First-principles data

| formula | symmetry | system | method | result | experimental value |
|---|---|---|---|---|---|
| MnP-type nickel monosilicide | - | (001) facet, film thickness 8.3 Å | r2SCAN | E_vac − E_F 4.46 eV | NiSi (Pnma): work function 4.7 eV |
| Li2TaNbO6 | C2 | - | MACE-MPA-0+D3(BJ) (machine-learned potential) | average volume per atom 12.0 Å^3/atom | - |